First-principles data

InGaZnO4 (amorphous, quench rate = 3 K/ps), O atom (bonded to 2 In and 1 Ga; 3.70 Å from the defect) at an O vacancy holding two H (charge +2; as one H on metal and a hydroxyl; the missing O was bonded to 3 Ga; nearest metals Ga at 1.6 Å, Ga at 2.1 Å, Ga at 2.7 Å, Ga at 2.9 Å and In at 3.4 Å) by r²SCAN (remark: such values missed their lab check; a learned potential made the glass; includes a lasting rearrangement of the glass) → ¹⁷O quadrupolar coupling constant C_Q 4.43 MHz, quadrupolar asymmetry 0.20
amorphous In-Ga oxide (In:Ga = 1:1), O atom (bonded to 2 In and 1 Ga; 3.38 Å from the defect) at an O vacancy holding one H (charge -1; as H on metal; the missing O was bonded to 3 In; nearest metals In at 1.6 Å, In at 2.1 Å, Ga at 3.1 Å, In at 3.5 Å and In at 3.6 Å) by r²SCAN (remark: such values missed their lab check; a learned potential made the glass; it may ionize in a larger cell; metals trap two of the electrons, and in HSE06 such forms are almost never as stable as charge +1) → ¹⁷O quadrupolar coupling constant C_Q 4.43 MHz, quadrupolar asymmetry 0.45
amorphous Ga2O3, O atom (bonded to 3 Ga at 1.84 to 2.25 Å), defect-free, quenched sample 4 by LAK on r2SCAN geometries (remark: such values missed their lab check; a learned potential made the glass) → ¹⁷O quadrupolar coupling constant C_Q 5.75 MHz
amorphous oxide with a metal composition of In:Ga:Zn = 1:3:2, O atom (bonded to 1 In, 1 Ga and 1 Zn; 3.00 Å from the defect) at an O vacancy holding one H (charge +1; as H on metal; the missing O was bonded to 2 In and 1 Ga; nearest metals Ga at 1.8 Å, In at 2.1 Å, In at 2.2 Å, Ga at 3.1 Å and Ga at 3.2 Å) by r²SCAN (remark: such values missed their lab check; a learned potential made the glass) → ¹⁷O quadrupolar coupling constant C_Q 4.48 MHz, quadrupolar asymmetry 0.72
amorphous ternary oxide containing indium and zinc in a mole ratio of 1 to 3, O atom (bonded to 1 In and 2 Zn; 2.94 Å from the defect) at an O vacancy holding one H (charge -1; as H on metal; the missing O was bonded to 1 In and 3 Zn; nearest metals Zn at 1.5 Å, Zn at 1.7 Å, Zn at 1.8 Å, Zn at 2.6 Å and Zn at 2.9 Å) by LAK on r2SCAN geometries (remark: such values missed their lab check; a learned potential made the glass; metals trap two of the electrons, and in HSE06 such forms are almost never as stable as charge +1) → ¹⁷O quadrupolar coupling constant C_Q 4.90 MHz
amorphous oxide with a metal composition of In:Ga:Zn = 4:2:3, O atom (bonded to 1 In, 1 Ga and 2 Zn at 1.82 to 2.26 Å), pristine structure from quench run 6 by r2SCAN with semicore states (remark: such values missed their lab check; a learned potential made the glass) → ¹⁷O quadrupolar coupling constant C_Q 1.89 MHz
amorphous ternary oxide containing indium and gallium in a mole ratio of 2 to 1, O atom (bonded to 2 In and 1 Ga; 2.52 Å from the defect) at interstitial H (charge -1; as H on metal; nearest metals Ga at 1.8 Å, In at 1.8 Å, In at 2.9 Å, Ga at 3.0 Å and Ga at 3.3 Å) by HSE06 on r2SCAN geometries (remark: such values missed their lab check; a learned potential made the glass; usually not the lowest form at this charge) → ¹⁷O quadrupolar coupling constant C_Q 5.13 MHz
amorphous oxide with a metal composition of In:Ga:Zn = 1:1:2, O atom (bonded to 1 Ga and 2 Zn; 3.81 Å from the defect) at an O vacancy holding two H (charge 0; as two H on metals; the missing O was bonded to 2 In and 2 Zn; nearest metals Zn at 2.1 Å, Zn at 2.2 Å, In at 2.2 Å, In at 2.5 Å and Zn at 3.5 Å) by r²SCAN (remark: such values missed their lab check; a learned potential made the glass) → ¹⁷O quadrupolar coupling constant C_Q 4.44 MHz, quadrupolar asymmetry 0.84
amorphous ternary oxide containing indium and gallium in a mole ratio of 3 to 1, O atom (bonded to 3 In and 1 Ga; 2.67 Å from the defect) at an O vacancy holding one H (charge -1; as H on metal; the missing O was bonded to 3 In and 1 Ga; nearest metals Ga at 1.3 Å, In at 1.7 Å, In at 2.6 Å, In at 2.6 Å and In at 3.7 Å) by LAK on r2SCAN geometries (remark: such values missed their lab check; a learned potential made the glass; metals trap two of the electrons, and in HSE06 such forms are almost never as stable as charge +1) → ¹⁷O quadrupolar coupling constant C_Q 3.10 MHz
amorphous oxide with a metal composition of In:Ga:Zn = 2:1:2, O atom (bonded to 2 In and 1 Ga; to 2 In, 1 Ga and 1 Zn without the defect; 3.05 Å from the defect) at interstitial H (charge -1; as a hydroxyl; nearest metals Zn at 2.5 Å, In at 2.6 Å, Ga at 2.6 Å, Zn at 2.6 Å and Zn at 2.7 Å) by HSE06 on r2SCAN geometries (remark: such values missed their lab check; a learned potential made the glass; it may ionize in a larger cell; metals trap two of the electrons, and in HSE06 such forms are almost never as stable as charge +1) → ¹⁷O quadrupolar coupling constant C_Q 4.64 MHz